Calculated properties

Crystal & Space group & System & Method & V/N [Å^3/atom] \\
\hline
hexagonal Ni5 Si1 & P-62m & uniaxial [11-20] strain of +0.75% & DFT (PBEsol) & 10.4 \\